DFT results

| Formula | Symmetry | Functional | Electrons per atom (filled shells, Ti 3d) | Band centre from the Fermi level (filled shells, Ti 3d) [eV] | Electrons per atom (filled shells, Fe 3d) | Band centre from the Fermi level (filled shells, Fe 3d) [eV] | Electrons per atom (filled shells, Ge 4s) | Band centre from the Fermi level (filled shells, Ge 4s) [eV] |
|---|---|---|---|---|---|---|---|---|
| TiFe₆Ge₆ | P6/mmm | r²SCAN | 3.0 | -1.59 | 6.8 | -2.87 | 1.5 | -9.27 |